the (010) Al₂GaAs₂Sb surface (Cm) (4.2 Å film) was studied in GGA-PBE, where its ionization potential equals 5.34 eV.
The (001) surface plane of gallium aluminum sulfide (GaAlS₃) (C2/m) (13.5 Å film) was studied in PBE+D3, where its ionization potential equals 6.49 eV.